First-principles data

compound  case  functional  remark  32-site mean of the magnitude of C_Q = eQV_zz/h for O-17 [MHz]  minimum absolute nuclear quadrupole coupling constant C_Q of oxygen-17 among 32 sites [MHz]  ¹⁷O NMR quadrupolar coupling magnitude abs(C_Q), highest of 32 sites [MHz]  1σ width of the distribution of oxygen-17 quadrupolar coupling (C_Q) magnitudes over 32 sites [MHz]  average absolute ¹⁷O quadrupole coupling constant C_Q for the 3 sites where O is bonded to 1 Ga and 3 Zn [MHz]  average absolute ¹⁷O quadrupole coupling constant C_Q for the 6 sites where O is bonded to 2 In and 1 Ga [MHz]
a-InGaZnO4 obtained at a quenching rate of 270 K ps⁻¹  O atom (of those within 4 Å) whose 1s level changes most at interstitial H (charge -1)  LAK on r2SCAN geometries  such values missed their lab check; a learned potential made the glass; some sites aren't minima in HSE06; some sites include a lasting rearrangement of the glass; most sites probably have a lower form  3.91  1.56  6.03  1.43  2.58  4.84